Task: estimate the B2GP-PLYP-D3(BJ)//ωB97X-D3(BJ) result for gaseous SbH2I (name: dihydridoiodoantimony) (remark: not checked against measurements).
Answer: vertical ionization potential 9.08 eV, IP_ad 9.02 eV and electron affinity (adiabatic) 1.27 eV

Q: What does r2SCAN on HSE06 geometries give for the point defect Co_Hf in monoclinic hafnium(IV) oxide [P2₁/c] (charge +2, spin 3/2, about C1 symmetry, nucleus: O with 3 Hf at 2.13 to 2.20 Å, 2.9 Å from the atom with the most spin) (remark: a lower, rearranged state exists; the ground state is unsure)?
A: The ¹⁷O NQCC is -10.6 MHz and the site spin magnetisation (Voronoi-cell integration) is 0.678 electrons.

Q: What does GGA-PBEsol give for a (100)-oriented TiO₂/HfO₂ superlattice in the rutile structure (alternating 1 and 3 cation layers, zero stress, space group P2, axes of the ideal rutile cell) (remark: the same calculation in r2SCAN+rVV10 missed its lab check; undoped rutile TiO2 comes out much too soft)?
A: The polar soft-mode frequency ωSM along a is 191 1/cm, the frequency of the soft mode polarized along b is 191 1/cm, the ω_soft (E ∥ c) is 152 1/cm, the soft-mode fraction of the ionic dielectric constant along a is 0.25, the fraction of the b-axis ionic permittivity due to the soft mode is 0.34 and the c-axis soft-mode contribution normalized to the c-axis ionic dielectric constant is 0.10.

Task: estimate the rev-vdW-DF2 result for the reaction Ti(CH3CH(CH3)OH)(NH)* → Ti(NH)* + CH3CH(CH3)OH* on N/Ti-terminated TiN(100) (remark: this method missed its lab check).
Answer: transition-state energy relative to the adsorbed reactant 0.92 eV